First-principles data

| compound | system | method | remark | final-state energy relative to the isolated neutral dangling bond, gas-phase H2 and a hole at the Si VBM [eV] |
|---|---|---|---|---|
| dangling bond on a silicon atom with two Si and one O nearest neighbors, in the vicinity of the HfO2/Si(001) interface | 0.4 Å into the Si from interface 1, the upper (001) face of Si against HfO2, total charge +1, reaction: Si-H + H on an anion → bare Si + H2 | HSE06 | one path at one site in one model; the end was held apart, and is no minimum; this method missed its lab check | -0.19 |
| a Si dangling bond (backed by two Si and one O) near the interface of Al2O3 on Si(001) | 0.6 Å into the Si from interface 1, the upper (001) face of Si against Al2O3, total charge +1, reaction: Si-H + H in a bond of the channel → bare Si + H2 | r2SCAN | one path at one site in one model; an end point may not be fully relaxed; the path dips below its end; the same calculation in HSE06 missed its lab check | -0.10 |